crystal	symmetry	system	theory	remark	result
PtPd9Au2 intermetallic	P4/mmm, No. 123	neutral Au vacancy defect (v_Au), 24 atoms/cell	r2SCAN+SOC	-	density of states within about 0.4 eV of the Fermi level 1.399 states/eV per atom
Fr2KCdF6 (francium potassium cadmium fluoride)	I4/m, No. 87	neutral F vacancy defect (v_F) (site 1 of 2), 30 atoms/cell	PBEsol	doubtful: a label or description may not fit the structure that was computed	density of states within about 0.4 eV of the Fermi level 0.556 states/eV per atom
Ba2CaMg3 intermetallic	P4/mmm, No. 123	-	r2SCAN+rVV10	-	density of states within about 0.4 eV of the Fermi level 0.886 states/eV per atom
IrCo intermetallic	R3m, No. 160	Ru incorporated on the Co sublattice (Ru_Co) (site 4 of 4), 25% Ru substitution	r2SCAN+rVV10	not the ground state	density of states within about 0.4 eV of the Fermi level 1.019 states/eV per atom; spin polarisation near the Fermi level -24.68 %; net spin moment of the cell 6.077 μB; largest spin moment on one atom 2.025 μB
Ta7W5	Cmmm	Ti substituting for W (next to 7 Ta and 7 W), 1 in 10	SG4	-	density of states within about 0.4 eV of the Fermi level 0.934 states/eV per atom
TiTa5W6	Immm	-	PBEsol	-	density of states within about 0.4 eV of the Fermi level 0.873 states/eV per atom; shear modulus (Hill average) 75.42 GPa; Young's modulus (Hill average) 205.7 GPa; Poisson's ratio (Hill average) 0.363; longitudinal speed of sound in a polycrystal 4.499 km/s; transverse speed of sound in a polycrystal 2.083 km/s
Rh5AuIn4 intermetallic	P4/mmm, No. 123	neutral Au vacancy defect (v_Au), 40 atoms/cell	r2SCAN	-	density of states within about 0.4 eV of the Fermi level 0.536 states/eV per atom
RhCoZnAl	F-43m	neutral Zn-on-Co antisite, 32-atom cell	r2SCAN	-	density of states within about 0.4 eV of the Fermi level 0.359 states/eV per atom
scandium monotelluride (ScTe)	P63/mmc, No. 194	Mn incorporated on the Sc sublattice (Mn_Sc), 1 out of 16	HSE06	-	density of states within about 0.4 eV of the Fermi level 0.457 states/eV per atom; spin polarisation near the Fermi level 0.13 %; net spin moment of the cell 4.796 μB; largest spin moment on one atom 4.509 μB
Sc3ZnN2 (scandium zinc nitride)	P63/mmc, No. 194	-	r2SCAN+SOC	-	density of states within about 0.4 eV of the Fermi level 0.460 states/eV per atom
Hf2Nb2CN3	P4/mmm, No. 123	neutral Hf vacancy defect (v_Hf) (next to 2 C and 4 N), 32 atoms/cell	LDA	-	density of states within about 0.4 eV of the Fermi level 0.306 states/eV per atom
Ta3MoAsP3	Amm2, No. 38	neutral Ta vacancy defect (v_Ta) (next to 2 As and 4 P), 24 atoms/cell	r2SCAN	-	density of states within about 0.4 eV of the Fermi level 0.398 states/eV per atom
Ta2RhNi8 intermetallic	P-1, No. 2	-	HSE06	doubtful: the average over energy may be far from the value at the Fermi level itself, and can even change the other way	density of states within about 0.4 eV of the Fermi level 0.587 states/eV per atom
Ta6V2Pd intermetallic	Immm, No. 71	-	PBEsol	-	density of states within about 0.4 eV of the Fermi level 0.977 states/eV per atom; energy of mixing from Ta8Pd and V8Pd in the I4/mmm structure 28.34 meV/atom
Ba2CoAgN (barium cobalt silver nitride)	P4/mmm, No. 123	Cl incorporated on the N sublattice (Cl_N), 1 out of 6	r2SCAN	-	density of states within about 0.4 eV of the Fermi level 0.490 states/eV per atom
NiTa2S6 (nickel tantalum sulfide)	-	two-dimensional (2D) nanosheet	AM05	doubtful	density of states within about 0.4 eV of the Fermi level 0.179 states/eV per atom